[r²SCAN] NaCr3Se5 (space group Cmcm), (113) surface: surface energy γ = 0.51 J/m^2
[r2SCAN+rVV10] CdSbAs (space group I2₁2₁2₁, #24), (010) surface plane: surface energy γ = 0.62 J/m^2
[r²SCAN] Fe6CoRh2 (space group I4/mmm), (219) surface: surface energy γ = 2.65 J/m^2
[r²SCAN] Ga₃Pd₄Sc (space group R3, #146), (0001) surface plane: surface energy γ = 1.48 J/m^2
[r²SCAN] Zn₃IrU₂ (space group P6₃/mmc, #194), (10-11) surface plane: surface energy γ = 1.59 J/m^2
[r²SCAN] SiPN₃ (space group Cc, #9), (111) surface plane (remark: may be polar): surface energy γ = 2.22 J/m^2
[r²SCAN] Ga₈RhCo₄ (space group P4/mmm, #123), (110) surface plane: surface energy γ = 1.28 J/m^2
[r²SCAN] Ni₄NbTi₅ (space group P4/m, #83), (211) surface plane, no spin: surface energy γ = 2.02 J/m^2
[GGA-PBEsol] CrV₂Zr₃As₃ (space group I4/mmm, #139), (001) surface plane: surface energy γ = 1.55 J/m^2
[r2SCAN+D4] Bi₂As₂Se₃ (space group R-3m, #166), (0001) surface plane: surface energy γ = 0.17 J/m^2
[r2SCAN+rVV10] Sc₄As₃ (space group Pnma, #62), (101) surface plane: surface energy γ = 1.34 J/m^2
[r²SCAN] GaPt₂CoFe₄ (space group P4/mmm, #123), (001) surface plane: surface energy γ = 2.19 J/m^2
[r²SCAN] TiMn₂Ba₄SbO₁₁ (space group I4₁md, #109), (112) surface plane: surface energy γ = 0.87 J/m^2
[r²SCAN] Ru₃Tc (space group P6₃/mmc, #194), (0001) surface plane: surface energy γ = 2.78 J/m^2
[r²SCAN] TlCs₂GeTe₄ (space group C2, #5), (11-1) surface plane (remark: perhaps lowered by a distortion): surface energy γ = 0.19 J/m^2
[r²SCAN] tetragonal Mo5Si3 (space group I4/mcm), (101) surface: surface energy γ = 2.44 J/m^2
[r²SCAN] VRu3Ge2 (space group P-3m1), (11-20) surface: surface energy γ = 1.56 J/m^2
[r²SCAN] Fe₂Mn (space group Cmcm, #63), (010) surface plane: surface energy γ = 2.08 J/m^2
[r²SCAN] CdHf₃B₄ (space group P-6m2, #187), (0001) surface plane: surface energy γ = 1.63 J/m^2
[r2SCAN+rVV10] HfSe₂S (space group P2₁/m, #11), (001) surface plane: surface energy γ = 0.18 J/m^2
[r²SCAN] Ni₉Ca₅ (space group R3m, #160), (10-14) surface plane: surface energy γ = 1.13 J/m^2
[r2SCAN+rVV10] MgTe (space group P-3m1, #164), (10-12) surface plane: surface energy γ = 0.14 J/m^2
[r²SCAN] PtPdMn (space group Pm, #6), (100) surface plane: surface energy γ = 1.87 J/m^2
[r²SCAN] PdMn₃F₈ (space group R-3, #148), (10-11) surface plane (remark: may be polar): surface energy γ = 0.71 J/m^2
[r²SCAN] Cs₂SbICl₅ (space group P4/mmm, #123), (101) surface plane: surface energy γ = 0.08 J/m^2
[r²SCAN] BeMnCaP₂ (space group P4/nmm, #129), (001) surface plane (remark: may be polar): surface energy γ = 1.42 J/m^2
[r²SCAN] NaCs₃Ge₂Si₂ (space group Pnma, #62), (010) surface plane (remark: may be polar): surface energy γ = 0.31 J/m^2
[r²SCAN] CaC₂ (space group P2/m, #10), (011) surface plane: surface energy γ = 0.61 J/m^2
[r²SCAN] Ca2SiO4 (space group P-42m), (101) surface (remark: may be polar): surface energy γ = 1.33 J/m^2
[r²SCAN] perovskite NbCaO₃, (012) surface plane: surface energy γ = 1.46 J/m^2
[r²SCAN] GaMn (space group I4₁/amd, #141), (001) surface plane: surface energy γ = 1.25 J/m^2
[r²SCAN] AlPO₄ (space group P2₁, #4), (10-1) surface plane: surface energy γ = 0.70 J/m^2